Calculated properties

r2SCAN+rVV10 predicts that C2H4N4S (P21/c, No. 14) has an E_form of -0.13 eV atom⁻¹.

r2SCAN+rVV10 gives C2H8NO6P (P21/c, No. 14) an E_form of -1.08 eV atom⁻¹.

r²SCAN gives Mg6Rh5Zn (Immm, No. 71) an E_form of -0.47 eV atom⁻¹.

r²SCAN gives Y5MgAg6 (Immm, No. 71) an E_form of -0.29 eV atom⁻¹.

r²SCAN predicts that TiFeSn (Pnma, No. 62) has an E_form of -0.18 eV atom⁻¹.

r2SCAN+rVV10 gives CuAu2Br6 (P21/c, No. 14) an E_form of -0.22 eV atom⁻¹.

r²SCAN predicts that Sr2CoAuN (P4/mmm, No. 123) has an E_form of -0.65 eV atom⁻¹.

r2SCAN+rVV10 predicts that C7H8MnO7 (P3221, No. 154) has an E_form of -0.78 eV atom⁻¹.

r²SCAN gives RbTlMgF4 (I4mm) an E_form of -3.06 eV atom⁻¹.

r2SCAN+rVV10 predicts that CsRb3Ag2As2 (Pm, No. 6) has an E_form of -0.47 eV atom⁻¹.

r²SCAN gives Y2Ni4PtGe3 (P-4m2, No. 115) an E_form of -0.68 eV atom⁻¹.

r²SCAN gives Ti5MoZn4 (P4/mmm) an E_form of -0.22 eV atom⁻¹.